Simulation summary

Task: estimate the DFT (r2SCAN) result for Cu2ZnSiSe4 (I-4).
Answer: average Bader volume of Cu 15.2 Å^3, average Bader volume of Zn 14.4 Å^3, average Bader volume of Si 9.4 Å^3 and average Bader volume of Se 28.7 Å^3

Task: estimate the DFT (r2SCAN) result for orthorhombic Pb$_2$B$_5$O$_9$I (Pnn2, no. 34).
Answer: average Bader volume of Pb 22.5 Å^3, average Bader volume of B 1.3 Å^3, average Bader volume of O 14.0 Å^3 and average Bader volume of I 41.3 Å^3

Q: What does DFT (r2SCAN) give for monoclinic barium yttrium niobate (Ba$_2$YNbO$_6$) (C2/m, no. 12)?
A: The average Bader volume of Ba is 22.9 Å^3, the average Bader volume of Y is 11.9 Å^3, the average Bader volume of Nb is 8.8 Å^3 and the average Bader volume of O is 14.1 Å^3.

Q: What does r²SCAN+U+rVV10 give for monoclinic FeF$_2$·2H$_2$O (C2/m, no. 12)?
A: The average Bader volume of Fe is 9.6 Å^3, the average Bader volume of O is 16.2 Å^3, the average Bader volume of H is 1.6 Å^3 and the average Bader volume of F is 14.1 Å^3.